Computed values

The (112̄0) surface plane of rhombohedral AlZnSrBa (R3m) (thickness t = 4.5 Å) was studied in DFT-r2SCAN, where its density of electronic states g(E) within roughly 0.2 eV on either side of the Fermi level equals 1.016 states/eV per atom.
Within vdW-DF2, the (110) surface plane of tetragonal ordered IrIn₀.₂Ga₀.₈ (P4/mmm) (thickness t = 4.2 Å) is found to have a density of electronic states g(E) within roughly 0.2 eV on either side of the Fermi level of 0.820 states/eV per atom.
Mn4AlC2As (P-6m2) was studied in HISS, where its density of electronic states g(E) within roughly 0.2 eV on either side of the Fermi level equals 0.245 states/eV per atom, its spin polarisation near the Fermi level equals 5.73 % and its maximum local spin moment equals 3.085 μB.
Within DFT-r2SCAN, tetragonal In₄ZrSc₅ (P4/mmm) is found to have a density of electronic states g(E) within roughly 0.2 eV on either side of the Fermi level of 0.764 states/eV per atom.
hexagonal Zn₃Ni₂IrZr₃ (P6̄2m) was studied in DFT-r2SCAN, where its density of electronic states g(E) within roughly 0.2 eV on either side of the Fermi level equals 0.678 states/eV per atom.
Within DFT-r2SCAN, tetragonal Co₃Rh (P4/mmm) is found to have a density of electronic states g(E) within roughly 0.2 eV on either side of the Fermi level of 0.812 states/eV per atom, an average Fermi velocity of 4.216 10⁵ m/s, a spin polarisation near the Fermi level of -55.77 % and a maximum local spin moment of 1.975 μB.
Within GAM, a (100)-oriented slab of InIr₂Ca₂ (ca. 10 Å thick, in the ordered crystal's own setting, outermost Ca sites occupied by Sr) is found to have a density of electronic states g(E) within roughly 0.2 eV on either side of the Fermi level of 0.542 states/eV per atom.
The (110) surface of MnAuAg (I4mm) (7.1 Å film) was studied in r2SCAN+rVV10, where its density of electronic states g(E) within roughly 0.2 eV on either side of the Fermi level equals 0.469 states/eV per atom, its spin polarisation near the Fermi level equals -20.52 % and its maximum local spin moment equals 4.453 μB.
Within DFT (LDA), rhombohedral AlGaIrCa (R3m) is found to have a density of electronic states g(E) within roughly 0.2 eV on either side of the Fermi level of 0.392 states/eV per atom and an average Fermi velocity of 5.435 10⁵ m/s.
The (100) surface plane of tetragonal Al₂InZn₂ (I4/mmm) (thickness t = 4.0 Å) was studied in r2SCAN+SOC (remark: doubtful), where its density of electronic states g(E) within roughly 0.2 eV on either side of the Fermi level equals 0.558 states/eV per atom.
The (110) surface plane of tetragonal Ga₅AgMg₄ (P4/mmm) (thickness t = 6.3 Å) was studied in vdW-DF2, where its density of electronic states g(E) within roughly 0.2 eV on either side of the Fermi level equals 0.477 states/eV per atom.
Within vdW-DF3-opt1, a (110)-oriented slab of AlNiSc₂ (approximately 9 Å thick) is found to have a density of electronic states g(E) within roughly 0.2 eV on either side of the Fermi level of 0.829 states/eV per atom.
tetragonal AgRhTi₄ (P4/mmm) was studied in DFT-r2SCAN, where its density of electronic states g(E) within roughly 0.2 eV on either side of the Fermi level equals 0.549 states/eV per atom.
Within DFT-PBEsol, a (100)-oriented slab of RuB₂ (approximately 10 Å thick) is found to have a density of electronic states g(E) within roughly 0.2 eV on either side of the Fermi level of 0.282 states/eV per atom.
Within vdW-DF3-opt2, a free-standing 2D crystal of monoclinic TaPdF₆ (C2/m) (1-layer slab) is found to have a density of electronic states g(E) within roughly 0.2 eV on either side of the Fermi level of 0.603 states/eV per atom.
The (101̄0) surface plane of trigonal Ti₂N (P3̄1m) (thickness t = 11.8 Å) was studied in DFT-r2SCAN, where its density of electronic states g(E) within roughly 0.2 eV on either side of the Fermi level equals 0.713 states/eV per atom.